Simulation summary

At the transition-state theory with Eckart tunneling on PW6B95-D3(BJ)//ωB97X-D3(BJ) level, the ligand redistribution VOCl<sub>3</sub>(g) + Al(CH<sub>3</sub>)<sub>3</sub>(g) → VO(CH<sub>3</sub>)Cl<sub>2</sub>(g) + Al(CH<sub>3</sub>)<sub>2</sub>Cl(g) (remark: not checked against measurements; overstated, as the saddle lies below the reactants) shows a log10 of the rate constant in cm³ molecule⁻¹ s⁻¹ (100 °C, high-pressure limit) of -11.3, a log10 of the rate constant in cm³ molecule⁻¹ s⁻¹ (200 °C, high-pressure limit) of -12.2, a log10 of the rate constant in cm³ molecule⁻¹ s⁻¹ (300 °C, high-pressure limit) of -12.8 and a log10 of the rate constant in cm³ molecule⁻¹ s⁻¹ (400 °C, high-pressure limit) of -13.1.

According to transition-state theory with Eckart tunneling on PW6B95-D3(BJ)//ωB97X-D3(BJ), the gas-phase conversion of SiHCl<sub>3</sub> to SiCl<sub>4</sub> via protonolysis by HCl with release of H<sub>2</sub> (remark: the same calculation in ωB97M-V missed its lab check on rates) has a log10 of the rate constant in cm³ molecule⁻¹ s⁻¹ (100 °C, high-pressure limit) of -36.9, a log10 of the rate constant in cm³ molecule⁻¹ s⁻¹ (200 °C, high-pressure limit) of -31.8, a log10 of the rate constant in cm³ molecule⁻¹ s⁻¹ (300 °C, high-pressure limit) of -28.5 and a log10 of the rate constant in cm³ molecule⁻¹ s⁻¹ (400 °C, high-pressure limit) of -26.1.

At the transition-state theory with Eckart tunneling on r2SCAN-D4//ωB97X-D3(BJ) level, the gas-phase abstraction AlF3 + H → AlF2 + HF shows a log10 of the rate constant in cm³ molecule⁻¹ s⁻¹ (100 °C, high-pressure limit) of -18.1, a log10 of the rate constant in cm³ molecule⁻¹ s⁻¹ (200 °C, high-pressure limit) of -16.3, a log10 of the rate constant in cm³ molecule⁻¹ s⁻¹ (300 °C, high-pressure limit) of -15.2 and a log10 of the rate constant in cm³ molecule⁻¹ s⁻¹ (400 °C, high-pressure limit) of -14.4.

According to transition-state theory with Eckart tunneling on CCSD(T)//ωB97X-D3(BJ), the gas-phase silylation HfCl4 + SiH4 → Hf(SiH3)Cl3 + HCl (remark: not checked against measurements; its basis overbinds saddles with such heavy atoms, so the barrier is probably too low) has a log10 of the rate constant in cm³ molecule⁻¹ s⁻¹ (100 °C, high-pressure limit) of -41.4, a log10 of the rate constant in cm³ molecule⁻¹ s⁻¹ (200 °C, high-pressure limit) of -35.2, a log10 of the rate constant in cm³ molecule⁻¹ s⁻¹ (300 °C, high-pressure limit) of -31.1 and a log10 of the rate constant in cm³ molecule⁻¹ s⁻¹ (400 °C, high-pressure limit) of -28.2.

According to transition-state theory with Eckart tunneling on PBE0-D3(BJ)//ωB97X-D3(BJ), the gas-phase conversion of Al(CH<sub>3</sub>)<sub>3</sub> to Al(CH<sub>3</sub>)<sub>2</sub>(OOH) via protonolysis by H<sub>2</sub>O<sub>2</sub> with release of CH<sub>4</sub> (remark: the same calculation in ωB97M-V missed its lab check on rates; overstated, as the saddle lies below the reactants) has a log10 of the rate constant in cm³ molecule⁻¹ s⁻¹ (100 °C, high-pressure limit) of -12.3, a log10 of the rate constant in cm³ molecule⁻¹ s⁻¹ (200 °C, high-pressure limit) of -12.5, a log10 of the rate constant in cm³ molecule⁻¹ s⁻¹ (300 °C, high-pressure limit) of -12.7 and a log10 of the rate constant in cm³ molecule⁻¹ s⁻¹ (400 °C, high-pressure limit) of -12.7.

According to transition-state theory with Eckart tunneling on PW6B95-D3(BJ)//ωB97X-D3(BJ), Ir(acac)(CO) + CH<sub>3</sub>CH<sub>2</sub>I → Ir(C<sub>2</sub>H<sub>5</sub>)(acac)I(CO) (gas-phase oxidative addition) (acac: acetylacetonate) (remark: the same calculation in ωB97M-V missed its lab check on rates; overstated, as the saddle lies below the reactants; may be far slower at low pressure; backside and radical paths weren't searched) has a log10 of the rate constant in cm³ molecule⁻¹ s⁻¹ (100 °C, high-pressure limit) of -9.7, a log10 of the rate constant in cm³ molecule⁻¹ s⁻¹ (200 °C, high-pressure limit) of -9.8, a log10 of the rate constant in cm³ molecule⁻¹ s⁻¹ (300 °C, high-pressure limit) of -10.5 and a log10 of the rate constant in cm³ molecule⁻¹ s⁻¹ (400 °C, high-pressure limit) of -11.1.

At the transition-state theory with Eckart tunneling on ωB97M-V//ωB97X-D3(BJ) level, the gas-phase formation of Ga(SiH<sub>3</sub>)(CH<sub>3</sub>)<sub>2</sub> and CH<sub>4</sub> from Ga(CH<sub>3</sub>)<sub>3</sub> and SiH<sub>4</sub> by silylation (remark: not checked against measurements) shows a log10 of the rate constant in cm³ molecule⁻¹ s⁻¹ (100 °C, high-pressure limit) of -33.7, a log10 of the rate constant in cm³ molecule⁻¹ s⁻¹ (200 °C, high-pressure limit) of -29.3, a log10 of the rate constant in cm³ molecule⁻¹ s⁻¹ (300 °C, high-pressure limit) of -26.4 and a log10 of the rate constant in cm³ molecule⁻¹ s⁻¹ (400 °C, high-pressure limit) of -24.3.

According to transition-state theory with Eckart tunneling on PW6B95-D3(BJ)//ωB97X-D3(BJ), the abstraction B(CH<sub>3</sub>)<sub>3</sub>(g) + H(g) → B(CH<sub>2</sub>)(CH<sub>3</sub>)<sub>2</sub>(g) + H<sub>2</sub>(g) has a log10 of the rate constant in cm³ molecule⁻¹ s⁻¹ (100 °C, high-pressure limit) of -12.4, a log10 of the rate constant in cm³ molecule⁻¹ s⁻¹ (200 °C, high-pressure limit) of -11.9, a log10 of the rate constant in cm³ molecule⁻¹ s⁻¹ (300 °C, high-pressure limit) of -11.6 and a log10 of the rate constant in cm³ molecule⁻¹ s⁻¹ (400 °C, high-pressure limit) of -11.3.